First-principles data

rev-vdW-DF2 run on N at a subsurface interstitial site of Cu(100), 1.7 N/nm², most stable site at depth ≤ 2.15 Å finished: lowest of the three vibrational frequencies of N (host atoms fixed) = 430 cm-1, N vibrational frequency (second highest of three modes, frozen lattice) = 509 cm-1, frequency ν of the stiffest of the three localized N modes with the host held fixed = 512 cm-1
r2SCAN on r2SCAN+rVV10 geometries run on α-cristobalite SiO2 (101) with silanol number α_OH = 4.9 nm⁻² (single silanols), adsorbed product of the step O-W(NtBu)2(NMe2)* + H2O → O-W(NtBu)2(OH)* + HNMe2 (earlier: W(NtBu)2(NMe2)2 binds at O-H and loses NMe2 as HNMe2), at a coverage of 0.61/nm² (remark: the product may have lower forms) finished: adsorbate-induced vacuum level shift relative to the adsorbate-free surface = -0.34 eV
LC-ωPBE-D3(BJ)/SMD//B3LYP-D4 run on aqueous cleavage of the Ge-S bond of Ge(OH)3-SGeH3 (a cluster model of sulfur-passivated germanium) by water, microsolvated by 3 additional waters, in pure water, associative channel (remark: this method missed its lab check) finished: Gibbs energy change ΔG for forming the prereaction complex from the separated reactants at 25 °C = 15.0 kJ mol⁻¹, free energy of TS1 with respect to the isolated reactants at 25 °C (Ge–O formation with 2 H transfers) = 70.6 kJ mol⁻¹, Gibbs free energy of the intermediate (adduct) relative to the separated reactants at 25 °C = 74.3 kJ mol⁻¹, Gibbs energy at 25 °C of the second transition state, where the germanium–sulfur bond breaks, referenced to infinitely separated reactants = 93.7 kJ mol⁻¹, Gibbs free energy of the product complex relative to the separated reactants at 25 °C = 30.8 kJ mol⁻¹
scalar-relativistic r2SCAN run on Mg–Br pair (neutral atoms, isolated), lowest-energy electronic solution found finished: highest occupied molecular orbital energy at a separation of 2 Å = -4.64 eV, highest occupied molecular orbital energy at a separation of 2.2 Å = -4.90 eV
ωB97M-V/SMD//B3LYP-D4 run on the aqueous cleavage of the Ge-H bond of Ge(SiH3)(OH)2-H (a cluster model of SiGe) by HF, 3 further explicit waters, etchant at 1 mol/L, direct path with no adduct (remark: this method missed its lab check) finished: Gibbs energy change ΔG for forming the prereaction complex from the separated reactants at 25 °C = 17.7 kJ mol⁻¹, ΔG_TS relative to the free reactants at 25 °C (Ge–F formed, Ge–H broken, H transferred) = 115.5 kJ mol⁻¹, Gibbs free energy of the product complex relative to the separated reactants at 25 °C = -16.7 kJ mol⁻¹
r²SCAN run on amorphous In-Ga oxide (In:Ga = 3:1), In atom (bonded to 6 O; to 5 O without the defect; 2.59 Å from the defect) at interstitial H (charge -1; as a hydroxyl; nearest metals Ga at 2.5 Å, In at 2.6 Å, In at 2.9 Å, Ga at 3.0 Å and In at 3.1 Å) (remark: not checked against measurements; a learned potential made the glass; metals trap two of the electrons, and in HSE06 such forms are almost never as stable as charge +1; without the cell's charged background, about 0.2 eV higher per unit of positive charge; with the core hole its sign may differ) finished: ΔE_B(In 1s, initial state) with respect to the pristine-film In average = -0.30 eV, In 1s binding energy shift in the initial-state approximation, relative to the same atom without the defect = -0.14 eV
HSE06-D3(BJ)//r2SCAN+rVV10 run on a-Si3N4 slab terminated by NH2 (4.3 nm⁻²) and NH (4.3 nm⁻²), reaction N-H* + Mo(NMe2)4 → N-Mo(NMe2)3* + HNMe2 (Mo(NMe2)4 = tetrakis(dimethylamido)molybdenum), supercell area of 1.16 nm² (remark: r2SCAN+rVV10 missed its lab check on barriers; its edge-sharing tetrahedra may be unusually reactive; one patch of a glass that a learned potential made; the adsorbed and transition states count from slightly different forms of the surface; the slab has a lower form) finished: barrier height measured from the adsorbed state = 0.79 eV
HSE06 on r2SCAN+rVV10 geometries run on Bi-doped monoclinic ZrO2 (P21/c) with Bi on 6.25% of cation sites and charge-compensating vacancies on 1.56% of O sites, σ = 0, single SQS configuration, Zr30Bi2O63 (remark: not checked against measurements) finished: offset of the highest occupied level from that of the polar Pca2_1 phase, aligned at the anions = 0.06 eV, CBM position referenced to the CBM of the polar Pca21 phase, using anion alignment = -0.02 eV